## LiMoO2(PO4) (P21/c)
DFT-HSE06 results
high-frequency relative permittivity: 3.03
optical index n: 1.74
optical anisotropy Δn: 0.152
normal-incidence reflectivity from ε_∞: 0.073
electronic polarizability: 10.8 Å³ per formula unit

## Ga2Cu2Te3S (C2)
r²SCAN+rVV10 results
isochoric specific heat capacity (298 K): 0.277 J/(g K)

## FeMg2BaH8 (P-3m1), holes
r²SCAN+SOC results
remark: The holes are so heavy that they may hop rather than move in bands, which the calculation assumes
S (900 K, doping 1e+18 cm⁻³): 866 μV K⁻¹
S (900 K, doping 1e+19 cm⁻³): 668 μV K⁻¹
S (900 K, doping 1e+20 cm⁻³): 469 μV K⁻¹
S (900 K, doping 1e+21 cm⁻³): 270 μV K⁻¹

## A-type yttrium oxide, absolute temperature 300 K
DFT-r2SCAN results
phonon thermal conductivity (κ_ph): 5.9 W/m·K
isotopically pure lattice thermal conductivity: 5.9 W/m·K
lattice contribution to the thermal conductivity with 100 nm grains: 4.5 W/m·K
phonon thermal diffusivity: 2.4 mm²/s
C_V: 2.48 MJ/(m³ K)
anharmonic phonon linewidth as a percentage of phonon frequency (weighted by heat capacity): 3.4
measured: Y2O3 (cubic, Ia-3): thermal conductivity = 13.5 W/(m K) (single crystal, 300 K)

## In3SbS2 (Pmn21)
r²SCAN+rVV10 results
average second-order on-site IFC of In atoms: 70 N/m
average second-order on-site IFC of Sb atoms: 99 N/m
average second-order on-site IFC of S atoms: 55 N/m

## Sn2Mg3Ba (C2/m)
DFT-r2SCAN results
Ba root mean square displacement (1D RMSD) at 0 K: 0.043 Å
Mg root mean square displacement (1D RMSD) at 0 K: 0.065 Å
Sn root mean square displacement (1D RMSD) at 0 K: 0.042 Å

## ordered ZnTe0.8S0.2 (Imm2), holes
r²SCAN+SOC results
S (300 K, doping 1e+18 cm⁻³): 430 μV K⁻¹
S (300 K, doping 1e+19 cm⁻³): 243 μV K⁻¹
S (300 K, doping 1e+20 cm⁻³): 85 μV K⁻¹
S (300 K, doping 1e+21 cm⁻³): 26 μV K⁻¹

## Pb2MgWO6 (lead magnesium tungstate) (Pnma)
DFT-r2SCAN results
highest infrared-active longitudinal optical mode frequency: 867 1/cm

## ordered Mg0.5Zn0.5O (R-3m), absolute temperature 600 K
DFT-r2SCAN results
heat-carrier mean free path (median): 4.4 nm
median heat-carrier speed: 3.9 km s⁻¹
median heat-carrier lifetime: 1.2 ps

## Ca2MgSbAs (Cmc21)
r²SCAN and r²SCAN+rVV10 results
static k value: 14.7

## chalcopyrite ZnGeSb2 (I-42d), electrons in the conduction band
r²SCAN+SOC results
remark: The undoped crystal's own electrons and holes change the coefficient by 10 μV/K or more up to 10¹⁸ per cm³ at 300 K, up to 10¹⁹ at 600 K and up to 10²⁰ at 900 K, and the second set's often at heavier doping and lower temperature too. Those values hang on the gap, and on giving electrons and holes the same relaxation time. r2SCAN usually makes a gap too narrow. HSE06 gives these bands a gap of 0.47 eV
S (600 K, doping 1e+18 cm⁻³): -134 μV K⁻¹
S (600 K, doping 1e+19 cm⁻³): -240 μV K⁻¹
S (600 K, doping 1e+20 cm⁻³): -162 μV K⁻¹
S (600 K, doping 1e+21 cm⁻³): -64 μV K⁻¹

## ZnHfF6 (Fm-3m), holes
HSE06+SOC results
S (300 K, doping 1e+18 cm⁻³): 716 μV K⁻¹
S (300 K, doping 1e+19 cm⁻³): 518 μV K⁻¹
S (300 K, doping 1e+20 cm⁻³): 326 μV K⁻¹
S (300 K, doping 1e+21 cm⁻³): 152 μV K⁻¹

## NbInMg2O6 (R3)
DFT-r2SCAN results
fixed-lattice dE_CBM/dT at room temperature: -0.23 meV/K
zero-point renormalization of the conduction band minimum at fixed lattice parameters: -255 meV
conduction band edge shift at room temperature (fixed lattice): -285 meV

## Cu2ZnSiTe2Se2 (C2), at 300 K
DFT-r2SCAN results
phonon frequency at which cumulative κ_lat reaches 50% of the total: 33 1/cm
phonon frequency at which cumulative κ_lat reaches 90% of the total: 73 1/cm

## WNiSrBaO6 (F-43m)
r²SCAN+U results
minimum tungsten–oxygen bond distance d_min: 1.92 Å
minimum nickel–oxygen bond distance d_min: 2.08 Å
minimum barium–oxygen bond distance d_min: 2.83 Å
minimum strontium–oxygen bond distance d_min: 2.83 Å

## N2H9InP2O8 (Fdd2)
DFT-r2SCAN results
formation energy relative to the convex hull: 0.0 meV/atom
energy of cohesion: 4.24 eV per atom
calculated density: 2.89 g/cm^3